Simulation summary

* 4H-SiC, F_C–Va_Si center, most stable geometry for each charge state: HSE06 hybrid DFT (remark: not checked against measurements) lowest principal value of the elastic dipole (positive if it expands the crystal) (charge +1, Fermi level at the valence band top) 2.1 eV, middle principal value of the elastic dipole (positive if it expands the crystal) (charge +1, Fermi level at the valence band top) 3.0 eV, highest principal value of the elastic dipole (positive if it expands the crystal) (charge +1, Fermi level at the valence band top) 8.4 eV